Simulation summary

Formula; Symmetry; Method; R at λ = 450 nm [%]; R at λ = 550 nm [%]; R at λ = 633 nm [%]; R at λ = 650 nm [%]
AgSb₂Te₃; Immm; r2SCAN+rVV10; 78; 79; 78; 77
MgPd₅Si; P4/mmm; DFT-r2SCAN; 58; 56; 58; 58
CaAuSn; Imm2; DFT-r2SCAN; 53; 53; 52; 52
Ca₃Pd₄Sn₂; C2/m; DFT-r2SCAN; 40; 52; 61; 63